Simulation summary

According to scalar-relativistic CCSD(T), an isolated pair of neutral N and Pb atoms (lowest electronic state found, relative to the separate atoms) (remark: not checked against measurements) has a potential energy of interaction with the atoms 0.7 Å apart of 303.5 eV.